First-principles data

Ba<sub>2</sub>Ga<sub>2</sub>Mg<sub>3</sub> [C2/m] by r²SCAN -> wavelength of the reflectance dip 660 nm, reflectance R(λ<sub>dip</sub>) 49 %